## wurtzite GaN [#186], Si<sub>N</sub> center, charge q = 0, spin moment 1 μ<sub>B</sub>, n<sub>def</sub> = 1×10²⁰ cm⁻³, orientationally averaged
HSE06 (partly with r2SCAN force constants) + T-matrix and Boltzmann transport results
remark: the same calculation in r2SCAN missed its lab check; leaves out scattering by the defect's spin or reorientation; the change in the bonds probably reaches beyond the atoms calculated; from a small supercell, whose images affect the defect strongly
lattice thermal conductivity at 200 K: 96.1 W/(m K)
lattice thermal conductivity at 400 K: 61.9 W/(m K)
lattice thermal conductivity at 600 K: 47.8 W/(m K)

## zinc-blende ZnSe [#216], C<sub>Se</sub> center, defect charge -2, concentration 1e20 cm⁻³, carrier-phonon scattering not included
r2SCAN + T-matrix and Boltzmann transport results
remark: this method missed its lab check on dopants that give free carriers; the defect's scattering is probably a little low
lattice thermal conductivity at 200 K: 20.3 W/(m K)
lattice thermal conductivity at 400 K: 10.5 W/(m K)
lattice thermal conductivity at 600 K: 6.87 W/(m K)

## corundum (Al<sub>2</sub>O<sub>3</sub>), H<sub>O</sub> center, 1×10²⁰ defects per cm³, -2 charge state, spin 1/2, H relaxed to an interstitial-like position next to its vacated site, excluding scattering by free carriers, orientationally averaged
r2SCAN + T-matrix and Boltzmann transport results
remark: this method missed its lab check on dopants that give free carriers; the defect's scattering is probably a little low; leaves out scattering by the defect's spin or reorientation
lattice thermal conductivity at 200 K: 38.4 W/(m K)
lattice thermal conductivity at 400 K: 19.6 W/(m K)
lattice thermal conductivity at 600 K: 13.9 W/(m K)

## zinc-blende InAs, Br on As's site, charge +2, no free-carrier scattering, 1e20 defects/cm³
r2SCAN + T-matrix and Boltzmann transport results
remark: this method missed its lab check on dopants that give free carriers; the defect's scattering is probably a little low; the host's gap nearly or wholly closes in this functional
lattice thermal conductivity at 200 K: 17.6 W/(m K)
lattice thermal conductivity at 400 K: 10.0 W/(m K)
lattice thermal conductivity at 600 K: 6.93 W/(m K)

## Al1 Sb1 [#216], Sb vacancy, defect charge +1, concentration 1e20 cm⁻³, carrier-phonon scattering not included
PBEsol (partly with r2SCAN force constants) + T-matrix and Boltzmann transport results
remark: the same calculation in r2SCAN missed its lab check on dopants that give free carriers; the defect's scattering is probably a little low; a lower structure may have been missed; this charge state may not be the stable one; rough, as an atom is too loosely held to be harmonic
lattice thermal conductivity at 200 K: 13.5 W/(m K)
lattice thermal conductivity at 400 K: 8.59 W/(m K)
lattice thermal conductivity at 600 K: 6.51 W/(m K)

## c-Si, B<sub>i</sub> center, defect charge -1, concentration 1e20 cm⁻³, carrier-phonon scattering not included
r2SCAN + T-matrix and Boltzmann transport results
remark: this method missed its lab check on dopants that give free carriers; rough, as its electronic state depends on the k-points
lattice thermal conductivity at 200 K: 106 W/(m K)
lattice thermal conductivity at 400 K: 58.4 W/(m K)
lattice thermal conductivity at 600 K: 41.8 W/(m K)

## rutile SnO<sub>2</sub> [#136], Cu<sub>i</sub> center, charge state +2, 1 unpaired electron, free-carrier scattering neglected, defect concentration 1×10²⁰ cm⁻³, directionally averaged
PBEsol (partly with r2SCAN force constants) + T-matrix and Boltzmann transport results
remark: the same calculation in r2SCAN missed its lab check on dopants that give free carriers; the defect's scattering is probably a little low; leaves out scattering by the defect's spin or reorientation
lattice thermal conductivity at 200 K: 33.5 W/(m K)
lattice thermal conductivity at 400 K: 18.9 W/(m K)
lattice thermal conductivity at 600 K: 13.2 W/(m K)